zinc-blende AlP in F-43m by DFT-PBE -> V/N 20.9 Å^3/atom
Hf<sub>3</sub>Zr<sub>2</sub>N<sub>5</sub> in Immm, uniaxial strain ∥ [010]: -1.5% by PET-OMAD-S (machine-learned potential) -> V/N 11.4 Å^3/atom
Pd<sub>2</sub>Au in Immm by DFT-PBE -> mean density of states in a window of roughly ±0.2 eV centred on E<sub>F</sub> 1.378 states/eV per atom
Bi<sub>2</sub>Ru<sub>2</sub>O<sub>7</sub> (bismuth ruthenium oxide) in Fd-3m by DFT-PBE (remark: doubtful: so small a gap may close between the k-points) -> calculated energy band gap 0.04 eV
Heusler MnPd<sub>2</sub>Ge by DFT-r2SCAN -> lowest zone-center optical phonon frequency (negative if imaginary) 102.0 cm⁻¹
Ni<sub>2</sub>Pd<sub>2</sub>GeSi<sub>3</sub> in Pm, at the lattice parameters of Pt<sub>2</sub>Pd<sub>2</sub>GeSi<sub>3</sub> by DFT (LDA) -> calculated energy band gap 0.00 eV
RbNaLi<sub>2</sub>O<sub>2</sub> in Pmn2<sub>1</sub>, uniaxial strain ∥ [001]: -1.2% by PBE0@PBE -> calculated lowest direct bandgap 3.857 eV
BaSrZr2O6 in Pm by MACE-MPA-0 (machine-learned potential) -> V/N 15.1 Å^3/atom